DD-PBE0 on HSE06 geometries predicts that F_O-Li_Zn in InGaZnO4 (space group P2/m, no. 10) (Ga and Zn ordered in rows, charge +1, spin 1/2, on the O site with 3 In and 1 Zn at a mean 2.12 Å, about Cs symmetry, nucleus: Li with 4 O at 1.90 to 2.13 Å and 1 F at 2.08 Å, part of the defect, 2.13 Å from the atom with the most spin) has a ⁷Li isotropic hyperfine coupling constant of -1.84 MHz, a lithium-7 axial hyperfine parameter (A∥ − a_iso)/2 of 2.18 MHz, a ⁷Li quadrupolar coupling constant CQ of 0.15 MHz and an atomic spin population (Voronoi partitioning) of -0.004 electrons.
DD-PBE0 on HSE06 geometries predicts that the point defect Li_Ga in wurtzite GaN (charge -1, spin 1/2, about C3v symmetry, nucleus: Li with 3 N at 1.96 Å, part of the defect, 2.45 Å from the atom with the most spin) has a ⁷Li isotropic hyperfine coupling constant of -6.41 MHz, a lithium-7 axial hyperfine parameter (A∥ − a_iso)/2 of 2.32 MHz, a ⁷Li quadrupolar coupling constant CQ of -0.39 MHz and an atomic spin population (Voronoi partitioning) of 0.017 electrons.